Within r2SCAN, KHgF3 (Pm-3m) is found to have a mean net atomic charge of K from Bader analysis of 0.93 e, a mean net atomic charge of Hg from Bader analysis of 1.32 e and a mean net atomic charge of F from Bader analysis of -0.75 e.

Within r2SCAN, the Hf-Ru-Al compound Hf₂Ru₃Al (P4/mmm) is found to have a mean net atomic charge of Hf from Bader analysis of 1.58 e, a mean net atomic charge of Ru from Bader analysis of -1.63 e and a mean net atomic charge of Al from Bader analysis of 1.75 e.

bismuth pyrotitanate (Ima2) was studied in r2SCAN, where its mean net atomic charge of Bi from Bader analysis equals 1.98 e, its mean net atomic charge of Ti from Bader analysis equals 2.36 e and its mean net atomic charge of O from Bader analysis equals -1.24 e.

Na2(UO2)3(P2O7)2 (P-1) was studied in r2SCAN, where its mean net atomic charge of Na from Bader analysis equals 0.91 e, its mean net atomic charge of U from Bader analysis equals 3.13 e, its mean net atomic charge of P from Bader analysis equals 3.89 e and its mean net atomic charge of O from Bader analysis equals -1.34 e.

Within r2SCAN, Ti5Si2P (I4/mcm) is found to have a mean net atomic charge of Ti from Bader analysis of 1.06 e, a mean net atomic charge of Si from Bader analysis of -1.66 e and a mean net atomic charge of P from Bader analysis of -1.96 e.

Sr₂Pt₄Ge₃Si (P4̄m2) was studied in r2SCAN, where its mean net atomic charge of Sr from Bader analysis equals 1.42 e, its mean net atomic charge of Pt from Bader analysis equals -1.14 e, its mean net atomic charge of Ge from Bader analysis equals 0.33 e and its mean net atomic charge of Si from Bader analysis equals 0.70 e.

Within r2SCAN, the Mg-Pd-Al compound MgPd₁₄Al (P4/mmm) is found to have a mean net atomic charge of Mg from Bader analysis of 1.62 e, a mean net atomic charge of Pd from Bader analysis of -0.25 e and a mean net atomic charge of Al from Bader analysis of 1.82 e.

AcAg(SeO₄)₂ (P1̄) was studied in r2SCAN, where its mean net atomic charge of Ag from Bader analysis equals 0.80 e, its mean net atomic charge of Ac from Bader analysis equals 2.45 e, its mean net atomic charge of Se from Bader analysis equals 2.95 e and its mean net atomic charge of O from Bader analysis equals -1.14 e.

the Rh-Pt-Au compound Rh₂Pt₉Au (P4/mmm) was studied in r2SCAN, where its mean net atomic charge of Rh from Bader analysis equals 0.33 e, its mean net atomic charge of Pt from Bader analysis equals -0.08 e and its mean net atomic charge of Au from Bader analysis equals 0.03 e.

AgGaTe2 (I-42d) was studied in r2SCAN+rVV10, where its mean net atomic charge of Ag from Bader analysis equals 0.14 e, its mean net atomic charge of Ga from Bader analysis equals 0.71 e and its mean net atomic charge of Te from Bader analysis equals -0.43 e.

Cs₂Se₃S₂ (C2/m) was studied in r2SCAN+rVV10, where its mean net atomic charge of Cs from Bader analysis equals 0.81 e, its mean net atomic charge of Se from Bader analysis equals -0.20 e and its mean net atomic charge of S from Bader analysis equals -0.51 e.

Ti₂TaB₄ (titanium tantalum boride) (Immm) was studied in r2SCAN, where its mean net atomic charge of Ti from Bader analysis equals 1.29 e, its mean net atomic charge of Ta from Bader analysis equals 1.56 e and its mean net atomic charge of B from Bader analysis equals -1.03 e.

Within r2SCAN+rVV10, C₄H₇K₃O₁₂P₂ (P1̄) is found to have a mean net atomic charge of K from Bader analysis of 0.89 e, a mean net atomic charge of H from Bader analysis of 0.33 e, a mean net atomic charge of C from Bader analysis of 1.11 e, a mean net atomic charge of P from Bader analysis of 3.85 e and a mean net atomic charge of O from Bader analysis of -1.42 e.

CsAgTcCl₆ (cesium silver technetium chloride) (P3̄1c) was studied in r2SCAN+rVV10, where its mean net atomic charge of Cs from Bader analysis equals 0.90 e, its mean net atomic charge of Ag from Bader analysis equals 0.64 e, its mean net atomic charge of Tc from Bader analysis equals 1.74 e and its mean net atomic charge of Cl from Bader analysis equals -0.55 e.

Tl₂NiCl₈ (thallium nickel chloride) (C2/m) was studied in r2SCAN+U+rVV10, where its mean net atomic charge of Tl from Bader analysis equals 1.38 e, its mean net atomic charge of Ni from Bader analysis equals 1.17 e and its mean net atomic charge of Cl from Bader analysis equals -0.49 e.

SrCa₇Mn₅Ti₃O₂₄ (Cm) was studied in r2SCAN+U, where its mean net atomic charge of Sr from Bader analysis equals 1.60 e, its mean net atomic charge of Ca from Bader analysis equals 1.61 e, its mean net atomic charge of Mn from Bader analysis equals 2.02 e, its mean net atomic charge of Ti from Bader analysis equals 2.38 e and its mean net atomic charge of O from Bader analysis equals -1.26 e.